Calculated properties

## Cu3AgO2 (space group R-3m)
PBE+U results
remark: doubtful: it relaxed to a cell whose proportions differ from the given one's by over 8%
hole mass (harmonic mean over directions): 0.704 m_e
highest zone-centre vibration of the computed cell: 597.0 cm⁻¹
energy of mixing from Cu2O and Ag2O in the Pn-3m structure: -11.95 meV/atom

## SiS2 (space group P42/nmc)
PBE+D3(BJ) results
hole mass (harmonic mean over directions): 0.969 m_e

## Cd10SeSTe8 (space group Pm)
GGA-PBE results
remark: doubtful: it relaxed to a cell whose proportions differ from the given one's by over 8%
hole mass (harmonic mean over directions): 0.130 m_e
energy of mixing from Cd5STe4 and Cd5SeTe4 in the Cm structure: -0.416 meV/atom

## AlVC2 (space group P63mc)
GGA-PBEsol results
remark: doubtful
hole mass (harmonic mean over directions): 1.283 m_e

## Li2HCl (space group R-3m)
PW91 results
hole mass (harmonic mean over directions): 0.785 m_e

## GaAl2PAs2 (space group I-4m2)
GGA-PBE results
hole mass (harmonic mean over directions): 0.212 m_e

## Sc3Al2N5 (space group I4/mmm)
GGA-PBE results
hole mass (harmonic mean over directions): 0.327 m_e

## AsPTe3 (space group C2/m)
PBE+D3(BJ) results
remark: doubtful: the gap is so narrow that the bands may be inverted
hole mass (harmonic mean over directions): 0.125 m_e

## 4H-CdI2, ultrathin sheet, N = 2 layers
PBE+D3(BJ) results
hole mass (harmonic mean over directions): 0.631 m_e

## InScGa2O6 (space group R3)
GGA-PBE results
remark: doubtful
hole mass (harmonic mean over directions): 1.962 m_e

## Hf3Zr3N6S2O (space group Cm)
GGA-PBEsol results
hole mass (harmonic mean over directions): 0.578 m_e
energy of mixing from HfZrN2O and HfZrN2S in the Cm structure: 51.22 meV/atom

## YSc5N6 (space group P2/m)
r²SCAN results
hole mass (harmonic mean over directions): 0.350 m_e

## Sb2Se3 (space group Pnma), ultrathin sheet, 1 layer thick
PBE+D3(BJ) results
hole mass (harmonic mean over directions): 0.590 m_e

## ZrTiN2O (space group Cc)
r2SCAN+rVV10 results
hole mass (harmonic mean over directions): 1.785 m_e

## Al3Ga2AsSb4 (space group Cm)
GGA-PBEsol results
hole mass (harmonic mean over directions): 0.109 m_e
energy of mixing from Ga5AsSb4 and Al5AsSb4 in the Cm structure: 6.525 meV/atom

## AlGaP2 (space group Cm)
r²SCAN results
hole mass (harmonic mean over directions): 0.319 m_e